When orthorhombic Ni$_2$WTa$_3$ (#42) is calculated with r²SCAN, the mean Ta–neighbor distance (15 nearest neighbors) is 2.957 angstrom.